CoPSe (001) (Pbca), d_slab = 5.5 Å
functional: PBEsol
work function: 4.91 eV

Ti3Ir2CuGaAl2 (Amm2), point defect Ga_{Al}^0, relative to the pure elements, supercell of 27 atoms
functional: r2SCAN
formation energy: 0.14 eV

Ag2SiS3 (P21/c), Sb substituting for S (site 3 of 3), 1 in 12
functional: DD-RSH-CAM
remark: doubtful
calculated widest gap near the Fermi level: 1.233 eV

Ti2Co, film, in (001) orientation,, slab thickness ca. 10 Å, Miller indices {100} in the underlying cubic lattice, Zr substitution at the outermost Ti positions
functional: PBEsol
work function: 4.04 eV

chalcopyrite AgAlTe2
functional: HSE06
calculated widest gap near the Fermi level: 2.086 eV
calculated gap between filled and empty levels: 2.086 eV
observed: band gap = 2.27 eV

LaAgOSe (100) (P4/nmm), d_slab = 6.1 Å
functional: HSE06
ionization energy: 3.99 eV

Co21B6Sn2 (Fm-3m)
functional: PBEsol
formation energy: -0.22 eV per atom

Li2CaAg2As2 (R-3m), (10-11) surface, 11.2 Å film
functional: HISS
calculated smallest direct gap: 0.872 eV